According to r2SCAN on r2SCAN+rVV10 geometries, a surface Ru atom (bonded to 9 Ru, and to N of the adsorbate; 0.1 Å above the adsorbate-free surface's top heavy atom) beside reacted SiH2(NMe2)2 (split into C4H13N2Si (on Ru) and H (on Ru)) on clean Ru(0001) (adsorption density 0.99 nm⁻²) (remark: other products may be lower) has a Bader charge on Ru in the ground state of 0.11 e and a QTAIM charge of Ru in the presence of the core hole, including the hole's charge of -0.17 e.